According to r2SCAN, orthorhombic K2ZnTe2 (Ibam) has a volume of 35.7 Å³ per atom.
According to r2SCAN, tetragonal V6WRu (I4/mmm) has a shear modulus of 86 GPa and a Young's modulus of 228 GPa.
According to r2SCAN, triclinic GdAg7ZnSn3Te4Se8 (P1) has a shear modulus of 11 GPa and a Young's modulus of 31 GPa.
At the r2SCAN level, cubic La4AlTe3 (Pm-3m) shows a computed band gap of 0.00 eV.